DFT results

LuTiAl6 (#187) by DFT (r2SCAN) → ρ(300 K) 46.6 μΩ-cm
La3AgN3 (P4/mmm) by DFT (r2SCAN) → ρ(300 K) 37.3 μΩ-cm
TiNb2Al9 (#69) by DFT (PBEsol) → ρ(300 K) 23.8 μΩ-cm
Rh2NiInB (#123) by DFT (PBEsol) (remark: doubtful) → ρ(300 K) 24.1 μΩ-cm
MgSc2Ir (#123), using the MgSc2Ni cell parameters by DFT (PBEsol) (remark: doubtful) → ρ(300 K) 50.6 μΩ-cm
TaNb2Si2 (P4/mbm) by DFT (r2SCAN) → ρ(300 K) 45.7 μΩ-cm
Nb5C2N3 (#187) by DFT (PBEsol) → ρ(300 K) 19.0 μΩ-cm
CaPd7 (#225) by DFT (PBEsol) → ρ(300 K) 14.8 μΩ-cm
BaCd2 (Fd-3m), on the lattice of BaIn2 by DFT (r2SCAN) (remark: doubtful) → ρ(300 K) 118.5 μΩ-cm
Hf2NbSi (#123) by DFT (r2SCAN) → ρ(300 K) 35.6 μΩ-cm
MgZn5 (R32) by DFT (PBEsol) → ρ(300 K) 9.5 μΩ-cm [experiment: MgZn5 (phase not stated): resistivity = 23.697 μΩ cm (polycrystal, 313 K, electrical conductivity, deformed sample)]
Hf2ZrNbN4 (#156) by DFT (PBEsol) → ρ(300 K) 35.3 μΩ-cm